Computed values

| Crystal | Space group | Case | Theory | Remark | Result |
|---|---|---|---|---|---|
| calcium ruthenium hydride Ca₂RuH₄ | #63 | - | r²SCAN | the crystal is unstable | energy to give off H2 1.97 eV per molecule |
| Co3Ga2Ge2 | Immm | (114) surface | r²SCAN | - | surface energy 1.23 J/m² |
| bismuth iron oxide Bi₂FeO₆ | #15 | - | r²SCAN | - | largest atomic moment 1.25 μB; magnetisation 0.00 T; lead of parallel spins over the best other order -15 meV per magnetic atom |
| CdAg₂SiSe₃S | #1 | - | HSE06 | - | theoretical band gap 1.89 eV |